Simulation summary

Calculations on a (110)-oriented Zn5Pd4Zr surface (P4/mmm, No. 123) (film thickness 6.5 Å) with DFT-r2SCAN yield an E_vac − E_F of 4.47 eV.
Calculations on a (100)-oriented AlIn2Sr2 surface (C2/m, No. 12) (film thickness 10.4 Å) with HSE12 yield an E_vac − E_F of 3.07 eV.
With DFT-HSE06, we obtain for a thin film exposing the (001) face of NiRuSi (~10 Å thick, indexed on the ordered crystal's axes) an E_vac − E_F of 4.76 eV.
With DFT (LDA), we obtain for a sheet of Hf2STe3 (C2/m) (1 layer) an E_vac − E_F of 4.98 eV.
With DFT-PBEsol, we obtain for a (110)-oriented AgPdZr surface (I4mm, No. 107) (film thickness 9.8 Å) an E_vac − E_F of 4.29 eV.
With HISS, we obtain for a (11-20)-oriented SnZr2 surface (P6_3/mmc, No. 194) (film thickness 10.0 Å) an E_vac − E_F of 4.16 eV.
Calculations on a (10-10)-oriented CaSr4Ba7 surface (P-3m1, No. 164) (film thickness 17.5 Å) with DFT-PBEsol yield an E_vac − E_F of 2.45 eV.
With r²SCAN+SOC, we obtain for a (001)-oriented In4IrCa surface (Pmma, No. 51) (film thickness 14.9 Å) an E_vac − E_F of 3.48 eV.
With DFT-r2SCAN, we obtain for a (100)-oriented Cu13Au2 surface (P-1, No. 2) (film thickness 10.7 Å) an E_vac − E_F of 4.48 eV.
Calculations on a (100)-oriented RuNiLaGe2 surface (I-4m2, No. 119) (film thickness 6.1 Å) with DFT-PBEsol yield an E_vac − E_F of 3.72 eV.
With HISS, we obtain for a (101)-oriented Pt5V4Nb surface (P4/mmm, No. 123) (film thickness 10.7 Å) an E_vac − E_F of 4.47 eV.
Calculations on a (001)-oriented Co2IrCr surface (Cmcm, No. 63) (film thickness 8.0 Å) with DFT-PBEsol (remark: doubtful) yield an E_vac − E_F of 5.27 eV.
Calculations on the (0001) surface of Ba3Sr3Ca (P63/m) (13.7 Å film) with DFT-HSE06 yield an E_vac − E_F of 2.55 eV.
With r²SCAN+D3(BJ)+SOC, we obtain for a (010)-oriented Sn2Au2CuAg surface (Cmme, No. 67) (film thickness 19.9 Å) an E_vac − E_F of 4.64 eV.
With DFT-PBEsol, we obtain for the P_{Se} defect (site 3 of 4) in a sheet of PtSSe (1-in-12 replacement) an E_vac − E_F of 5.42 eV.
With MS-PBEl, we obtain for a (110)-oriented Al3Rh2Nb surface (P4/mmm, No. 123) (film thickness 4.2 Å) (remark: doubtful: the k-mesh, or the interpolation on it, may be too coarse) an E_vac − E_F of 4.37 eV.
With DFT-PBEsol, we obtain for a (101)-oriented Ni4Sc5Mg surface (P4/mmm, No. 123) (film thickness 12.4 Å) an E_vac − E_F of 3.88 eV.
With DFT-PBEsol, we obtain for the (100) surface of La5CoAu2 (Pbam) (9.0 Å film) an E_vac − E_F of 2.75 eV.
Calculations on a (100)-oriented Cr5W surface (C2/m, No. 12) (film thickness 8.6 Å) with DFT-HSE06 yield an E_vac − E_F of 3.91 eV.
Calculations on a (100)-oriented InCo2Nb2 surface (P4/mbm, No. 127) (film thickness 3.5 Å) with r²SCAN+SOC yield an E_vac − E_F of 4.18 eV.
Calculations on the (110) surface of FeCoNi4 (Pmm2) (8.0 Å film) with SOGGA yield an E_vac − E_F of 5.06 eV.
With DFT-r2SCAN, we obtain for a thin film exposing the (001) face of Al3Mn4 (film thickness ~10 Å, {100}-oriented with respect to the parent cubic axes) an E_vac − E_F of 3.59 eV.
With DFT-PBEsol, we obtain for a (11-20)-oriented CrNaSe2 surface (R3m, No. 160) (film thickness 7.4 Å) an E_vac − E_F of 4.09 eV.
Calculations on a (10-11)-oriented ZnAu4 surface (R-3m, No. 166) (film thickness 10.0 Å) with HISS yield an E_vac − E_F of 4.82 eV.